| Crystal | Symmetry | Method | a-axis CTE at 300 K [ppm/°C] | Thermal expansion coefficient along the b axis at 300 K [ppm/°C] | αc(300 K) [ppm/°C] |
|---|---|---|---|---|---|
| As1 Cu1 In2 Te2 | I-4m2 | r²SCAN+rVV10 | 6.8 | 6.8 | 7.8 |
| orthorhombic ZnGeN2 | Pna2_1 | r²SCAN | 4.2 | 6.0 | 4.1 |